Calculated properties

compound, symmetry, functional, remark, formation energy [eV/atom]
In5N4, R-3m, r2SCAN, doubtful: it includes the strain energy of another functional's geometry, 0.1
H4SnNBr3, R3, rVV10, doubtful: it includes the strain energy of another functional's geometry, -0.7
LaNiGe2Sn, I4mm, PET-OMat-S (machine-learned potential), -, -0.5
HfAgSn, P63mc, MACE-MPA-0 (machine-learned potential), -, -0.1